tetragonal CuYOTe (#129) by vdW-DF2 → hole mass (harmonic mean over directions) 0.518 m_e
orthorhombic CuNi2Ta (#47) by DFT-r2SCAN → lowest optical phonon at the zone centre (negative if imaginary) 107.4 cm⁻¹
tetragonal BeNa2GeSe4 (#82) by DFT-r2SCAN → computed band gap 2.39 eV
SrMgC4 (Cmmm) by DFT-r2SCAN → energy of formation 0.08 eV/atom
Mg3CdO4 (Pmm2) by PET-OMat-S (machine-learned potential) → lowest optical phonon at the zone centre (negative if imaginary) 77.76 cm⁻¹, mean lattice thermal conductivity at 300 K 7.245 W/(m K), mean lattice thermal conductivity at 300 K with a single isotope of each element 7.353 W/(m K)
NiAs-type titanium monosulfide by DFT-r2SCAN → density of states within about 0.4 eV of the Fermi level 0.603 states/eV per atom
Mo5As2P3 (P-6m2) by PET-OMat-S (machine-learned potential) → lowest optical phonon at the zone centre (negative if imaginary) 87.91 cm⁻¹
Heusler AlCo2Ta, uniaxial [110] strain of -2.25%, laterally clamped by DFT-HSE06 (remark: without LO-TO splitting) → top optical phonon 344 cm-1
trigonal silver hexafluorotitanate (#162) by DFT-r2SCAN → computed band gap 2.95 eV
tetragonal PtNb2 (#140) by SevenNet-0 (machine-learned potential) (remark: without LO-TO splitting) → top optical phonon 202 cm-1
monoclinic ZnSn2Pb3Te6 (#12) by DFT-PBEsol → volume 30.8 Å³/atom
B4 zinc oxide, [1-100]–[11-20] shear strain: +3.6% by DFT-PBEsol → energy relative to the unstrained cell 1.849 meV/atom, shear stress 1.377 GPa
rhombohedral Ag2PdLa (#160) by DFT-HSE06 → energy of formation -0.44 eV/atom
cubic AlAu2 (#225) by vdW-DF3-opt2 → density of states within about 0.2 eV of the Fermi level 0.337 states/eV per atom, mean Fermi velocity 12.95 10⁵ m/s
trigonal Sn2SiS2Se4 (#156), external pressure of 1 GPa by HSE06+D3 → change in volume -4.234 %
trigonal SnScTe3 (#162) by r2SCAN+D3(BJ) → density 5.438 g/cm³, mean distance to the nearest neighbour 2.793 Å, lattice constant a 7.268 Å, lattice constant c 7.297 Å, mean distance from the Sn site to its 4 nearest neighbours 2.747 Å
triclinic CuYTe2O8 (#2) by AM05 → computed band gap 0.00 eV
rhombohedral W3Ti2 (#166), +1% equibiaxial strain in (0001) by MACE-MPA-0 (machine-learned potential) → volume 16.3 Å³/atom
CdAlGaSe2Te2 (C2) by OFR2 → volume 28.6 Å³/atom
rhombohedral Al4C3 (R-3m), +2% biaxial strain in the (10-10) plane, other dimensions held by DFT-r2SCAN → energy relative to the unstrained cell 11.52 meV/atom, mean in-plane stress, positive in tension 7.799 GPa
tetragonal Mg2NaRbP2 (#99) by DD-RSH-CAM → computed band gap 2.22 eV
monoclinic V4CN (#12) by PET-OMat-S (machine-learned potential) → volume 10.7 Å³/atom
Cu2TeBr6 (R-3), +2.4% uniaxial strain along [1-100] by optPBE-vdW → computed smallest direct gap 1.111 eV
orthorhombic cobalt digermanide (#64), +3% equibiaxial strain in (100) by DFT-r2SCAN → density of states within about 0.4 eV of the Fermi level 0.446 states/eV per atom, energy relative to the unstrained cell 20.54 meV/atom, mean in-plane stress, positive in tension 7.260 GPa